Calculations on the Ta-Cu-In compound Ta₂Cu₂In in No. 129 with r²SCAN yield a magnetic moment of 0.00 μB/atom.
With r2SCAN+rVV10, we obtain for CuHgZnAlTe₄ in No. 82 an enthalpy of formation of -0.37 eV per atom.
Calculations on Y₈SnTa₃O₂₁ (yttrium tin tantalum oxide) in No. 5 with r2SCANh yield a computed energy band gap of 2.45 eV.
With r²SCAN, we obtain for the (110) surface plane of Ta-Zn-Ga compound TaZnGa₂ in No. 119 a surface energy per unit area of 1.62 J/m2.